holmium iridium silicide (Ho$_{5}$Ir$_{4}$Si$_{10}$) in P4/mbm by DFT (r2SCAN) => volume 18 Å³/atom
gold tin phosphide (Au$_{3}$SnP$_{7}$) in P2$_{1}$/m by r2SCAN + spin-orbit coupling => valence spin splitting 0.00 meV, valence spin splitting coefficient α 0.00 eV Å, conduction spin splitting 0.00 meV, conduction spin splitting coefficient α 0.00 eV Å